Simulation summary

| compound | space group | case | measured | theory | remark | result |
|---|---|---|---|---|---|---|
| Ta2O5 | C2/m | +2% biaxial strain in the (100) plane | unstrained Ta2O5 (phase not stated): electronic permittivity = 4.84 (from refractive index squared), refractive index = 2.28 (at 400 nm) | DFT-PBEsol | - | minimum optical phonon frequency ω_min at the Γ point (imaginary modes negative) 109.0 cm⁻¹; one-third of the trace of the high-frequency dielectric tensor 3.709; polarization-averaged long-wavelength refractive index 1.926 |
| tetragonal Al3Co4W | I4/mmm | - | - | r2SCAN+rVV10 | - | electronic DOS in a window of about ±0.2 eV centered on the Fermi energy 0.278 states/eV per atom; DOS spin polarization near EF 83.51 %; largest atomic spin magnetic moment 0.909 μ_B |
| tetragonal ZnCu3Sc2Mg2 | P-4m2 | - | - | rev-vdW-DF2 | - | E_f -0.26 eV/atom |
| cubic Cu2ZrY | Fm-3m | - | - | SevenNet-l3i5 (machine-learned potential) | without LO-TO splitting | ω_max(Γ) 182 cm⁻¹ |